{"formula": "amorphous SiO₂ with 4.1 OH/nm²", "case": "H2O adsorbed on a full inhibitor layer of acetic acid (bound by AcOH + OH* → C2H3O2* + H2O; 3.4 per nm²), 1.45 nm² cell, gas at 10 Pa", "xc": "transition-state theory on optB88-vdW//r²SCAN+rVV10", "remark": "r2SCAN+rVV10 missed its lab check on layers' densities and losses; one patch of a glass that a learned potential made; the slab has a lower form", "log10(θ) at adsorption-desorption equilibrium for the intact molecule, 250 °C, reactions ignored": -6.6}